DFT results

Calculations on In<sub>2</sub>SiTe<sub>6</sub> (C2/c, no. 15) with HSE06 yield an electronic permittivity of 9.41, a refractive index of 3.07, a birefringence of 0.787, a reflectance below the gap of 0.258 and an electronic polarisability of 59.3 Å³ per formula unit.
Calculations on pyrochlore samarium stannate (300 K) with r2SCAN yield a median free path (heat carriers) of 87 nm, a median speed (heat carriers) of 3.4 km/s and a median lifetime (heat carriers) of 20 ps.
Calculations on strontium zirconium oxide (Sr<sub>4</sub>Zr<sub>4</sub>O<sub>11</sub>) (Pm, no. 6) with r2SCAN yield a rms displacement along one axis at 0 K (Sr) of 0.042 Å, a rms displacement along one axis at 0 K (Zr) of 0.033 Å and a rms displacement along one axis at 0 K (O) of 0.062 Å.
Calculations on copper magnesium titanium sulfide (Cu<sub>2</sub>MgTiS<sub>4</sub>) (I-42m, no. 121) with r2SCAN yield a strongest infrared line of 413 cm-1, a strongest infrared line's intensity of 1082 km/mol, a total infrared intensity of 3194 km/mol and a highest polar longitudinal frequency of 454 cm-1.